Computed values

Be/Sn co-doped rocksalt AlN with 16.7% Be and 16.7% Sn on the cation sites, σ = 0, single SQS configuration, Al<sub>32</sub>Be<sub>8</sub>Sn<sub>8</sub>N<sub>48</sub>
functional: DFT (LDA)
remark: not checked against measurements
lattice parameter a: 4.114 angstrom

rock salt phase of Al<sub>0.75</sub>Sc<sub>0.25</sub>N with compensating vacancies on 2.08% of the cation sites and compensating nitrogen vacancies on 2.08% of the N sites, σ = 0, single SQS configuration, Al<sub>35</sub>Sc<sub>12</sub>N<sub>47</sub>
functional: r2SCAN+rVV10
lattice parameter a: 4.176 angstrom